Computed values

ordered TiSe<sub>0.5</sub>S<sub>0.5</sub> (100) (space group Imm2, no. 44), 4.9 Å thick film | rVV10 (remark: doubtful: it includes the strain energy of another functional's geometry) | specific surface energy 1.34 J/m^2
C40 VSi2 (space group P6222) | GGA-PBEsol | density of states within about 0.2 eV of the Fermi energy 0.584 states/eV per atom
BiSbMnFeO<sub>6</sub> (space group R3, no. 146) | PET-OMat-S (machine-learned potential) | mean atomic volume 13.0 Å³/atom
ordered TiGa<sub>0.25</sub>Al<sub>0.75</sub> (space group Pmmm, no. 47) | GGA-PBE | mean atomic volume 16.1 Å³/atom
rhombohedral nickel carbide (10-10), 5.2 Å thick film | r²SCAN (remark: doubtful) | density of states within about 0.2 eV of the Fermi energy 0.597 states/eV per atom
indium gallium aluminum arsenide InGaAlAs<sub>3</sub> (space group P3m1, no. 156), (11-20) surface plane, 8.3 Å thick film | GGA-PBE | specific surface energy 0.51 J/m^2
intermetallic Ca<sub>2</sub>Au<sub>2</sub>Pb (100) (space group P4/mbm, no. 127), 7.8 Å thick film | GGA-PBE (remark: doubtful) | density of states within about 0.2 eV of the Fermi energy 0.566 states/eV per atom
rutile-type silica (110), 14.8 Å thick film | GGA-PBEsol | E<sub>vac</sub> − E<sub>CBM</sub> 4.10 eV [measured: SiO2 (phase not stated): electron affinity = 0.9 eV]
ordered InTe<sub>0.5</sub>Se<sub>0.5</sub> (space group R3m, no. 160), ultrathin sheet, 3 layers thick | r2SCAN+D3(BJ) | effective mass of electrons 0.16 m_0
GeAsSe, Al<sub>Ge</sub> (site 2 of 2) in a sheet, on 1 of 8 sublattice sites | GGA-PBE | WF 5.51 eV
titanium cobalt nickel silicide Ti<sub>2</sub>CoNiSi<sub>2</sub> (space group Pmn2<sub>1</sub>, no. 31), (100) surface plane, 7.3 Å thick film | GGA-PBE | average nearest-neighbor distance ⟨d<sub>NN</sub>⟩ 2.347 Å | film thickness (nucleus to nucleus) 5.944 Å | minimum distance between any two atoms 2.252 Å
titanium monosilicide (100) (space group Cmmm, no. 65), 5.4 Å thick film | GGA-PBE | WF 3.90 eV